Simulation summary

compound & symmetry & system & method & remark & result \\
\hline
Br2 Cl1 Tl3 & No. 164 & - & DFT-PBEsol & - & energy of formation -0.91 eV per atom \\
Ba1 Ge1 Na2 S1 Se3 & No. 8 & - & DFT (r2SCAN) & - & mean electron mass 0.50 electron masses \\
BaFeSbO6 & P312 & - & PBEsol+DMFT & - & largest lasting moment of a d shell in the paramagnet 2.925 μB; largest instantaneous moment of a d shell 3.180 μB \\
As4 Be1 Ge2 Hg1 & No. 1 & - & PET-OMAD-S (machine-learned potential) & - & bulk modulus 64 GPa \\
Fe5 Si1 & No. 189 & (0001)-plane biaxial strain: +0.5% & BLYP & doubtful & volume 12.2 Å³ per atom \\
Hf2 Pt1 Si4 Ta1 & No. 25 & - & MS2 & - & density of states within about 0.2 eV of the Fermi level 0.533 states/eV per atom \\
Bi1 I1 Sr2 & No. 123 & at the lattice parameters of Ca2BiI & DFT-PBEsol & - & density of states within about 0.2 eV of the Fermi level 0.164 states/eV per atom; mean Fermi velocity 4.008 10⁵ m/s; shear modulus (Hill average) 19.43 GPa; Young's modulus (Hill average) 51.59 GPa; elastic constant C11 66.93 GPa; elastic constant C12 58.22 GPa \\
Se1 Sn3 Te4 Zn2 & No. 160 & at the lattice parameters of Pb3Zn2SeTe4 & DFT-PBEsol & - & density of states within about 0.2 eV of the Fermi level 0.147 states/eV per atom \\
Fe1 In5 Rh4 & No. 123 & - & TM & doubtful & net moment 0.21 μB per atom \\
F6 Pt1 Ta1 & No. 12 & (100)-plane biaxial strain: -1.2% & DFT (LDA) & - & volume 13.4 Å³ per atom \\
In2 Se6 Zn3 & No. 146 & ε_[11-20] = +2.25%, uniaxial & hybrid DFT (HSE06) & - & mean electron mass 0.15 electron masses \\
As1 Fe2 Ni9 & No. 123 & - & PET-OMat-S (machine-learned potential) & - & volume 11.2 Å³ per atom \\
Ba3 O7 Ti2 & No. 44 & under biaxial strain of -3% in the (010) plane, other dimensions fixed & SG4 & - & energy relative to the unstrained cell 27.02 meV/atom; mean in-plane stress, positive in tension -11.25 GPa \\
Fe7 Pt1 & No. 139 & - & DFT-PBEsol & - & energy of formation -0.02 eV per atom \\
SrCu2O2 & I41/amd & +1% biaxial strain in the (100) plane & DFT-PBEsol & - & mean electron mass 0.31 electron masses \\
Cs6 Nb1 Po8 Ta1 & No. 215 & - & hybrid DFT (HSE06) & - & calculated smallest direct gap 1.825 eV; median energy of the optical transitions 4.913 eV \\
Al1 As5 Ga6 N2 & No. 8 & - & DFT-PBEsol & - & energy of formation -0.25 eV per atom \\
cubic potassium niobate & - & - & HISS & - & calculated band gap 3.54 eV \\
Cl7 Fe1 Te1 & No. 1 & external pressure of 2 GPa & rev-vdW-DF2 & doubtful & mean electron mass 4.20 electron masses \\
AuSb3O6 & P2/m & at 5 GPa & DFT-PBEsol & - & lattice constant a 3.851 Å; lattice constant b 5.472 Å; lattice constant c 6.708 Å; density 7.862 g/cm³; mean distance to the nearest neighbour 2.081 Å; shortest distance from O to its first shell of neighbours 1.985 Å \\
In1 O1 Sn3 & No. 63 & - & DFT-PBEsol & - & calculated band gap 0.00 eV \\
Si3CGe2 & P-4m2 & - & hybrid DFT (HSE06) & - & calculated band gap 0.00 eV \\
N5 Zr4 & No. 87 & - & SCAN & doubtful: it includes the strain energy of another functional's geometry & energy of formation -1.85 eV per atom \\
carbon tetrabromide & No. 121 & - & HISS+SOC & doubtful & hole mass (harmonic mean over directions) 2.531 m_e \\